Computed values

Compound  Space group  Functional  Result
Mg3(BO3)(OH)2F  Pm, no. 6  r²SCAN  nearest-neighbour H–O distance 0.96 Å; nearest-neighbour B–O distance 1.39 Å; nearest-neighbour Mg–O distance 1.98 Å; nearest-neighbour Mg–F distance 1.99 Å
VCoNiRh  Pmmm, no. 47  r²SCAN  nearest-neighbour Co–Ni distance 2.55 Å; nearest-neighbour V–Rh distance 2.55 Å
Mo3Ni2Pt4  C2/m  r²SCAN  nearest-neighbour Ni–Pt distance 2.63 Å; nearest-neighbour Mo–Pt distance 2.64 Å; nearest-neighbour Pt–Pt distance 2.69 Å
RuBi4  P4/nbm, no. 125  r2SCAN+rVV10  nearest-neighbour Ru–Bi distance 2.87 Å